Simulation summary

crystal	system	theory	remark	result
Ru4 adsorbed on NH2-terminated α-cristobalite SiO2(101) with 4.9 groups per nm²	lowest form found, unreacted with the surface	HSE06+D3(BJ)//r²SCAN+rVV10	the same calculation in r2SCAN+rVV10 missed its lab check; may include a change of the surface itself; the surface is metastable, as it has a lower form; the flat form isn't level	Eb/n relative to isolated gas-phase atoms (positive = bound) 2.63 eV; splitting energy into 2-atom + 2-atom adsorbed clusters 1.72 eV
Sn_2/(2×2)-O/Ru(0001) (θ_O = 0.25 ML, O at hcp sites)	lowest form found, unreacted with the surface	PBEsol	the same calculation in r2SCAN+rVV10 missed its lab check; the program warned about an electronic state	Eb/n relative to isolated gas-phase atoms (positive = bound) 4.37 eV
supported Al_4 cluster on a single layer of MoS2	lowest form found, unreacted with the surface	HSE06+D3(BJ)//r²SCAN+rVV10	the same calculation in r2SCAN+rVV10 missed its lab check	Eb/n relative to isolated gas-phase atoms (positive = bound) 2.22 eV; splitting energy into 2-atom + 2-atom adsorbed clusters 1.81 eV
a 3-atom Pt cluster on Pt(111)	lowest form found, unreacted with the surface	PBEsol	the same calculation in r2SCAN+rVV10 missed its lab check; the program warned about an electronic state	Eb/n relative to isolated gas-phase atoms (positive = bound) 5.41 eV
3-atom nickel cluster supported on hydroxylated α-Al2O3(0001) bearing 15.3 bridging OH per square nanometre	lowest form found, unreacted with the surface	rev-vdW-DF2	the same calculation in r2SCAN+rVV10 missed its lab check; the program warned about an electronic state	Eb/n relative to isolated gas-phase atoms (positive = bound) 2.40 eV
platinum cluster (n = 4) on a bare MgO(100) substrate	lowest form found, unreacted with the surface	rev-vdW-DF2	the same calculation in r2SCAN+rVV10 missed its lab check; the program warned about an electronic state	Eb/n relative to isolated gas-phase atoms (positive = bound) 3.81 eV
Mo_6 on fully CH3-terminated Si(111) (one CH3 on each top Si atom)	lowest form found, unreacted with the surface	HSE06+D3(BJ)//r²SCAN+rVV10	the same calculation in r2SCAN+rVV10 missed its lab check; rests on an intact structure that is metastable against reacting with the surface	Eb/n relative to isolated gas-phase atoms (positive = bound) 2.59 eV; splitting energy into 4-atom + 2-atom adsorbed clusters 4.69 eV
m-HfO2(-111)-supported Pt_2 cluster (bare support)	lowest form found, unreacted with the surface	rev-vdW-DF2	the same calculation in r2SCAN+rVV10 missed its lab check; a lower structure may have been missed; the program warned about an electronic state	Eb/n relative to isolated gas-phase atoms (positive = bound) 3.61 eV
a 2-atom Nb cluster on Cu(111)	lowest form found, unreacted with the surface	PBEsol	the same calculation in r2SCAN+rVV10 missed its lab check; the program warned about an electronic state	Eb/n relative to isolated gas-phase atoms (positive = bound) 5.47 eV
indium cluster (n = 2) on a bare AlN(10-10) substrate	lowest form found, unreacted with the surface	HSE06+D3(BJ)//r²SCAN+rVV10	the same calculation in r2SCAN+rVV10 missed its lab check	Eb/n relative to isolated gas-phase atoms (positive = bound) 2.33 eV
Sn3 cluster on Mo(110)	lowest form found, unreacted with the surface	PBEsol	the same calculation in r2SCAN+rVV10 missed its lab check; the program warned about an electronic state	Eb/n relative to isolated gas-phase atoms (positive = bound) 4.85 eV
platinum cluster (n = 4) on a bare GaN(10-10) substrate	lowest form found, unreacted with the surface	rev-vdW-DF2	the same calculation in r2SCAN+rVV10 missed its lab check; the program warned about an electronic state	Eb/n relative to isolated gas-phase atoms (positive = bound) 4.70 eV
nickel cluster (n = 6) on a graphene support	lowest form found, unreacted with the surface	rev-vdW-DF2	the same calculation in r2SCAN+rVV10 missed its lab check; the program warned about an electronic state	Eb/n relative to isolated gas-phase atoms (positive = bound) 2.85 eV
a 2-atom Pt cluster on bare GaAs(110)	lowest form found, including any reaction with the surface	rev-vdW-DF2	the same calculation in r2SCAN+rVV10 missed its lab check; an atom lies within the surface; it reacts with the surface, and a lower structure may well be missing; the program warned about an electronic state	Eb/n relative to isolated gas-phase atoms (positive = bound) 5.14 eV
a 6-atom Sn cluster on Ta(110)	lowest form found, unreacted with the surface	PBEsol	the same calculation in r2SCAN+rVV10 missed its lab check; the program warned about an electronic state	Eb/n relative to isolated gas-phase atoms (positive = bound) 4.70 eV
a 6-atom Ni cluster on monolayer MoSe2	lowest form found, unreacted with the surface	rev-vdW-DF2	the same calculation in r2SCAN+rVV10 missed its lab check; the program warned about an electronic state	Eb/n relative to isolated gas-phase atoms (positive = bound) 3.17 eV
a 4-atom Re cluster on monolayer WSe2	lowest form found, unreacted with the surface	HSE06+D3(BJ)//r²SCAN+rVV10	the same calculation in r2SCAN+rVV10 missed its lab check	Eb/n relative to isolated gas-phase atoms (positive = bound) 3.37 eV
platinum cluster (n = 6) on a bare TiN(100) substrate	lowest form found, unreacted with the surface	PBEsol	the same calculation in r2SCAN+rVV10 missed its lab check; a larger cell may hold a lower, longer shape; the program warned about an electronic state	Eb/n relative to isolated gas-phase atoms (positive = bound) 5.39 eV